Calculated properties

When the In(3d) photoemission peak of In3S4 (Fd-3m) (reference: indium, in space group 139) is calculated with r²SCAN, the binding energy from the Fermi level is 444.59 eV, the binding energy shift is 0.69 eV, the initial state part of the shift is 0.96 eV and the screening part of the shift is -0.28 eV.